Calculated properties

## rhombohedral intermetallic Co2PdNi4 (space group R-3m, No. 166)
r2SCAN results
energy of formation: 0.07 eV per atom

## cubic radium yttrium molybdenum oxide (Ra2YMoO6) (space group Fm-3m, No. 225)
PBEsol results
density of states within about 0.4 eV of the Fermi level: 0.373 states/eV per atom

## manganese gallium silicide (Mn2Ga2Si), (0001) thin film, thickness t ≈ 10 Å (ordered-cell indices), Al substitution at the outermost Ga sites
PBEsol results
mean distance to the nearest neighbour: 2.403 Å
height between the outermost atoms: 8.737 Å
distance from a replaced site to the nearest atom of the rest of the film: 2.473 Å

## rhombohedral barium strontium rhenium oxide (Ba2SrReO6) (space group R-3, No. 148)
PBE0-1/3 results
calculated gap between filled and empty levels: 2.888 eV
largest spin moment on one atom: 0.551 μB

## orthorhombic barium titanium tin oxide (Ba3Ti2SnO9) (space group Cmm2, No. 35), neutral Ba on the Ti site (BaTi), supercell size: 30 atoms
r2SCAN results
calculated widest gap near the Fermi level: 3.464 eV
calculated gap between filled and empty levels: 3.464 eV

## C1b MnRhSb(110), film thickness 6.4 Å
SevenNet-0 (machine-learned potential) results
surface energy: 1.30 J/m²

## tetragonal intermetallic RuNi2Ga3 (space group P4/mmm, No. 123)
HISS+SOC results
calculated band gap: 0.00 eV

## orthorhombic intermetallic SrPtAuAl5 (space group Imm2, No. 44)
PET-OMAD-S (machine-learned potential) results
energy of formation: -0.63 eV per atom